HSEsol gives BaPb2F6 (Pnma) a calculated electronic band gap of 5.58 eV.

HSE06 gives HoSeF (#62) (remark: 4f levels left out) a calculated electronic band gap of 3.80 eV.

r2SCAN+rVV10 gives Sr₂Sn (#225) a calculated electronic band gap of 0.66 eV.

r2SCAN+U predicts that LiMnTiO4 (C2/m) has a calculated electronic band gap of 0.57 eV.

HSE06 predicts that Ca3(CN2)Te2 (C2/m) has a calculated electronic band gap of 2.94 eV.

PBE predicts that NiSnSe (#29) has a calculated electronic band gap of 0.00 eV.

an optimally tuned hybrid with spin-orbit coupling gives CsPF₆ (#205) a calculated electronic band gap of 14.51 eV.

r2SCAN+U gives NiCr₂O₇ (#5) a calculated electronic band gap of 2.41 eV.

r2SCAN+rVV10 predicts that ScAlCO (#166) has a calculated electronic band gap of 0.61 eV.

HSEsol gives CdGaAlS₄ (#16) a calculated electronic band gap of 3.03 eV.

HSE06 gives Ge₂RuI₆ (#148) a calculated electronic band gap of 2.04 eV.

HSE06 gives Rb₂Na₄O₃ (#164) a calculated electronic band gap of 2.40 eV.

r2SCAN+U predicts that Li₂CrO₃ (#40) has a calculated electronic band gap of 1.96 eV.

HSE06 gives K2SO4 (Fd-3m) a calculated electronic band gap of 5.46 eV.

r²SCAN predicts that BaCu₂O₂ (#164) has a calculated electronic band gap of 1.07 eV.

DD-RSH-CAM with spin-orbit coupling predicts that Rb4SnCl6 (R-3c) has a calculated electronic band gap of 6.02 eV.

HSE06 predicts that Li₂SeCl₆ (#136) has a calculated electronic band gap of 3.30 eV.

HSEsol predicts that NbS₄ (#2) (no spin) has a calculated electronic band gap of 1.49 eV.

r2SCAN+rVV10 gives B-V₂O₅ a calculated electronic band gap of 1.64 eV. In experiments on V2O5 (Pmmn), the band gap is 2.3 eV.

HSE06 gives Sr₂LaGaO₅ (#69) a calculated electronic band gap of 4.99 eV.

r2SCAN+rVV10 gives AgIn₂VS₄ (#70) (no spin) a calculated electronic band gap of 0.97 eV.

HSE06 gives RbYbLuF₆ (#107) a calculated electronic band gap of 0.82 eV.

HSE06 predicts that LiTlO₂ (#156) has a calculated electronic band gap of 2.12 eV.

HSE06 predicts that BaPtO₂ (#63) has a calculated electronic band gap of 3.51 eV.